First-principles data

optB88-vdW gives PbSi7C8 (P-4m2) a conduction-band effective mass of 0.34 m_0. GGA-PBEsol gives ZnIn<sub>2</sub>ZrN<sub>4</sub> (I-4) a conduction-band effective mass of 0.40 m_0.